formula	space group	functional	result
Li4OsO5	I4/m, No. 87	r2SCAN	dNN(Os–O) 1.90 Å; dNN(Li–O) 1.99 Å
SrNbIr2Al	I-4m2, No. 119	r2SCAN	dNN(Ir–Al) 2.58 Å; dNN(Nb–Ir) 2.58 Å; dNN(Sr–Ir) 3.28 Å
Pd7Pt2	P-31m, No. 162	r2SCAN	shortest Pd–Pd distance 2.76 Å; dNN(Pd–Pt) 2.77 Å
C5H4N2O5Sr	P2_1/c, No. 14	r2SCAN+rVV10	dNN(O–H) 0.98 Å; dNN(N–H) 1.03 Å; dNN(C–H) 1.08 Å; dNN(C–O) 1.25 Å; shortest N–N distance 1.33 Å; dNN(C–N) 1.35 Å
Na2LiPaS4	P2/m, No. 10	r2SCAN	dNN(Pa–S) 2.55 Å; dNN(Li–S) 2.62 Å; dNN(Na–S) 2.82 Å
Zr2Au6Zn	C2/m	r2SCAN	shortest Au–Au distance 2.83 Å; dNN(Au–Zn) 2.83 Å; dNN(Zr–Au) 2.85 Å
TlZnAsO4	P21	r2SCAN	dNN(As–O) 1.69 Å; dNN(Zn–O) 1.93 Å; dNN(Tl–O) 2.69 Å
Cs5I4F	I4, No. 79	r2SCAN+rVV10	dNN(Cs–F) 2.83 Å; dNN(Cs–I) 3.69 Å
Ca8Al3	P-1, No. 2	r2SCAN	dNN(Ca–Al) 3.14 Å
Hf5Co2Ir	I4/mcm, No. 140	r2SCAN	shortest Co–Co distance 2.39 Å; dNN(Hf–Co) 2.55 Å; dNN(Hf–Ir) 2.79 Å
YIr2AlB	Cmcm	r2SCAN	dNN(Ir–B) 1.91 Å; dNN(Ir–Al) 2.52 Å; dNN(Y–B) 2.76 Å
MgSe2	R-3m, No. 166	r2SCAN	shortest Se–Se distance 2.38 Å; dNN(Mg–Se) 2.73 Å
BaScBi	I4/mmm, No. 139	r2SCAN+rVV10	dNN(Sc–Bi) 3.16 Å; dNN(Ba–Bi) 3.55 Å
Ra2InNbO6	Fm-3m, No. 225	r2SCAN	dNN(Nb–O) 2.00 Å; dNN(In–O) 2.19 Å; dNN(Ra–O) 2.97 Å
CuAuCl4	C2/c, No. 15	r2SCAN+rVV10	dNN(Cu–Cl) 2.26 Å; dNN(Au–Cl) 2.33 Å
HfTiN	C2/m, No. 12	r2SCAN	dNN(Ti–N) 2.10 Å; dNN(Hf–N) 2.22 Å
Pd12GaSn3	P4/mmm, No. 123	r2SCAN	dNN(Pd–Ga) 2.73 Å; shortest Pd–Pd distance 2.73 Å; dNN(Pd–Sn) 2.81 Å
LaSnS3	Pnma	r2SCAN	dNN(Sn–S) 2.53 Å; dNN(La–S) 3.04 Å
RbHgAlF6	P312, No. 149	r2SCAN	dNN(Al–F) 1.82 Å; dNN(Hg–F) 2.30 Å; dNN(Rb–F) 2.82 Å
InGa4Bi	P6/mmm, No. 191	r2SCAN	shortest Ga–Ga distance 2.50 Å; dNN(In–Ga) 3.26 Å; dNN(Ga–Bi) 3.31 Å
MgTiNiPt	F-43m, No. 216	r2SCAN	dNN(Mg–Ni) 2.66 Å; dNN(Mg–Pt) 2.66 Å; dNN(Ti–Ni) 2.66 Å
CaLa2Y3Te6	C2/m	r2SCAN+rVV10	dNN(Y–Te) 3.02 Å; dNN(Ca–Te) 3.12 Å; dNN(La–Te) 3.18 Å
V6FeSn	Pm-3, No. 200	r2SCAN	shortest V–V distance 2.25 Å; dNN(V–Fe) 2.66 Å; dNN(V–Sn) 2.72 Å
Rb4AgAuP2	C2/m, No. 12	r2SCAN+rVV10	dNN(Au–P) 2.41 Å; dNN(Ag–P) 2.44 Å; dNN(Rb–P) 3.45 Å
RbK3P2O7	C222_1, No. 20	r2SCAN	dNN(P–O) 1.51 Å; dNN(K–O) 2.61 Å; dNN(Rb–O) 2.76 Å
ordered SrGa0.25Al0.75	Pmm2, No. 25	r2SCAN	dNN(Ga–Al) 2.61 Å; shortest Al–Al distance 2.65 Å; dNN(Sr–Al) 3.37 Å; dNN(Sr–Ga) 3.40 Å
Ba2CaReO6	Fm-3m	r2SCAN	dNN(Re–O) 1.92 Å; dNN(Ca–O) 2.27 Å; dNN(Ba–O) 2.97 Å
KCdClF2	P4/mmm, No. 123	r2SCAN	dNN(Cd–F) 2.21 Å; dNN(Cd–Cl) 2.60 Å; dNN(K–Cl) 3.12 Å
Fe3Ni12Ru	P4/mmm, No. 123	r2SCAN	dNN(Fe–Ni) 2.48 Å; shortest Ni–Ni distance 2.48 Å; dNN(Ni–Ru) 2.50 Å
MgZn11Al	C2/m	r2SCAN	shortest Zn–Zn distance 2.54 Å; dNN(Zn–Al) 2.58 Å; dNN(Mg–Zn) 3.07 Å
Y3SiS2	P-3m1, No. 164	r2SCAN	dNN(Y–S) 2.79 Å; dNN(Y–Si) 2.81 Å
SrCa3Au	Cm, No. 8	r2SCAN	dNN(Ca–Au) 2.98 Å; dNN(Sr–Au) 3.24 Å